First-principles data

When La4O3 in I4/mmm is calculated with OFR2, the theoretical bandgap is 0.0 eV.
We ran WC on Cs2Cu2HfSe4 in P1 (remark: doubtful: it includes the strain energy of another functional's geometry) and found that its ΔH_f is -0.9 eV atom⁻¹.
When SnPbAl2Rb2 in P4mm (fixed Rb2In2PbSn cell) is calculated with DFT-r2SCAN (remark: doubtful), the density of states N(E) averaged over approximately E_F ± 0.2 eV is 0.305 states/eV per atom.
We ran DSH on C8H8I4 in P2_1/c (+1% strain applied along the [010] axis) and found that its theoretical bandgap is 4.5 eV.
We ran DFT-PBEsol on Zn4Sr3Si2 in C2/m and found that its density of states N(E) averaged over approximately E_F ± 0.2 eV is 0.453 states/eV per atom.
We ran M05 on C6H16I2N2Pd in C2/c (pressurized to 2 GPa) and found that its theoretical bandgap is 3.5 eV.
When Zn3Ru3Sc6BC2 in C2/m is calculated with N12 (remark: doubtful: it includes the strain energy of another functional's geometry), the ΔH_f is -0.4 eV atom⁻¹.
We ran DFT-r2SCAN on ordered Mg0.4Hg0.2Zn0.4Se in R3m and found that its ΔH_f is -1.0 eV atom⁻¹.
We ran DFT (LDA) on CoPt2AuGe2 in P-6m2 and found that its ΔH_f is 0.0 eV atom⁻¹.
We ran DFT (LDA) on In2CoSi2 in C2/m (fixed CoAl2Si2 cell) and found that its density of states N(E) averaged over approximately E_F ± 0.2 eV is 0.337 states/eV per atom.
When AlGa2Mn5 in I4/mmm is calculated with HISS (remark: not the ground state), the magnetic moment is 2.2 μB/atom.
When KPH in P1 is calculated with BEEF-vdW, the ΔH_f is -0.3 eV atom⁻¹.